## a shorted capacitor of polar (Pca21) Hf0.5Zr0.5O2 (001) between Mo(110) electrodes, 8 cation planes thick, ordered alloy, bcc Mo strained to fit the film, abrupt single-domain model, polarization counted from cubic fluorite, polarized from bottom to top, with one O vacancy between cation planes 6 and 7 from the bottom, on a site that is threefold in the bulk, one per 79 Å², neutral cell, planes counted from the interface that the polarization points away from
r2SCAN+rVV10 results
remark: not checked against measurements
out-of-plane polar cation–anion displacement δz in cation plane 2: 0.27 angstrom
out-of-plane polar cation–anion displacement δz in cation plane 3: 0.28 angstrom
out-of-plane polar cation–anion displacement δz in cation plane 4: 0.28 angstrom
out-of-plane polar cation–anion displacement δz in cation plane 5: 0.29 angstrom
out-of-plane polar cation–anion displacement δz in cation plane 6: 0.28 angstrom
out-of-plane polar cation–anion displacement δz in cation plane 7: 0.29 angstrom

## short-circuited TiN(111)/Hf0.5Zr0.5O2(001)/TiN(111) capacitor with a polar Pca2_1 film and Ti-terminated electrodes, 8 cation planes thick, ordered alloy, rock-salt TiN strained to fit the film, abrupt single-domain model, polarization counted from cubic fluorite, with 1 O removed for each outermost cation at its top interface, polarized away from the top interface, planes counted from the interface that the polarization points away from
r2SCAN+rVV10 results
remark: not checked against measurements; the film became distorted at an interface
out-of-plane polar cation–anion displacement δz in cation plane 2: 0.23 angstrom
out-of-plane polar cation–anion displacement δz in cation plane 3: 0.25 angstrom
out-of-plane polar cation–anion displacement δz in cation plane 4: 0.25 angstrom
out-of-plane polar cation–anion displacement δz in cation plane 5: 0.25 angstrom
out-of-plane polar cation–anion displacement δz in cation plane 6: 0.25 angstrom
out-of-plane polar cation–anion displacement δz in cation plane 7: 0.17 angstrom